HSE06-D3(BJ)//r2SCAN+rVV10 gives the etch step (*Si)SiF3 + HF(g) + H2O(g) → *SiH + H2O(g) + SiF4(g) (HF breaking the last Si-Si back bond, with H2O as the proton's relay) on slab of Si(111) whose top-layer atoms are each capped with one H (simulation box with 1.15 nm² in-plane area) (remark: r2SCAN+rVV10 missed its lab check on barriers; a lower path may exist) an energy barrier from the adsorbed reactants to the transition state of 1.65 eV, a barrier height relative to the separated reactants of 0.90 eV and a reverse barrier from the adsorbed products of 2.22 eV.
rev-vdW-DF2//r2SCAN+rVV10 predicts that the reaction N-Hf(NH2)(NEtMe)2* + NH3 → N-Hf(NH2)2(NEtMe)* + HNEtMe (co-reactant's ligand exchange; following N-H* + Hf(NEtMe)4 → N-Hf(NEtMe)3* + HNEtMe and then N-Hf(NEtMe)3* + NH3 → N-Hf(NH2)(NEtMe)2* + HNEtMe; the grafted Hf is bonded to one NH and one NH2 of the surface) on NH2/NH-terminated β-Si3N4(0001) (6.0 NH2 nm⁻², 6.0 NH nm⁻²) (slab model with a 1.50 nm² lateral cell) (remark: r2SCAN+rVV10 missed its lab check on barriers) has an activation barrier from the adsorbed state of 0.82 eV, a transition state energy with respect to the isolated reactants of 0.28 eV, a reverse barrier from the adsorbed products of 0.37 eV and a ΔE‡_overall, largest rise from any state to a subsequent one, desorption step included of 0.88 eV.
HSE06-D3(BJ)//r2SCAN+rVV10 predicts that the etch step (*O)3HfF + HCl(g) → (*O)2HfClF···*OH (HCl adding across the Hf-O back bond; Hf in place of the reacting Si atom) on (101)-oriented α-cristobalite SiO2 with 4.9 single surface silanol groups per square nanometer (simulation box with 1.63 nm² in-plane area) (remark: r2SCAN+rVV10 missed its lab check on barriers; a lower adsorbed state, with the proton already passed, may exist) has an energy barrier from the adsorbed reactants to the transition state of 0.27 eV.
r2SCAN+rVV10 gives the reaction SiH2Cl2(g) → SiH2Cl* + Cl* (dissociative adsorption; SiH2Cl goes to the Ge atom and Cl to the Si atom) at two neighbouring rebonded atoms at a step's foot (bare Si and bare Ge) on 2×1-reconstructed Si(001) with rebonded SB steps, otherwise H-terminated (slab model with a 4.73 nm² lateral cell) (remark: this method missed its lab check on barriers; a barrierless path may exist) an activation barrier from the adsorbed state of 0.07 eV, a transition state energy with respect to the isolated reactants of -0.37 eV and a reverse reaction barrier of 1.97 eV.
optB88-vdW//r2SCAN+rVV10 predicts that the reaction [C5H7O2]* + Mo(PhEt)2 → [C5H7O2]Mo(PhEt)* + PhEt (Mo(PhEt)2 = bis(ethylbenzene)molybdenum) at a full inhibitor layer of acetylacetone (enol) (bound by Hacac + OH* → C5H7O2* + H2O; 3.6 per nm²) on amorphous Al2O3 with 7.2×10¹⁴ OH/cm² (1.11 nm² of surface per supercell) (remark: not checked against measurements; crowded by its periodic images; from a constrained structure, not a true saddle; one patch of a glass that a learned potential made; the slab has a lower form; the top may be a constrained point on the way into the layer; the true top may be higher) has an E_a from the adsorbed state of 2.41 eV.
r2SCAN+rVV10 predicts that the reaction [C5H7O2]* + Ru(C6H6)(chd) → [C5H7O2]Ru(C6H6)* + chd (Ru(C6H6)(chd) = (benzene)(1,3-cyclohexadiene)ruthenium) at a full inhibitor layer of acetylacetone (enol) (bound by Hacac → C5H7O2* + ½ H2; 3.4 per nm²) on TiN (100), bare (1.78 nm² of surface per supercell) (remark: not checked against measurements; from a constrained structure, not a true saddle; its electronic state is in doubt) has an E_a from the adsorbed state of 5.38 eV.
r2SCAN+rVV10 gives the reaction BuNH2 → C4H10N* + H* (by N-H scission; BuNH2 = butylamine) on amorphous HfO2 with 6.7×10¹⁴ OH/cm² (1.19 nm² of surface per supercell) (remark: this method missed its lab check on barriers; a lower path may exist; one patch of a glass that a learned potential made) an E_a from the adsorbed state of 1.26 eV and a TS energy relative to separated reactants of -0.25 eV.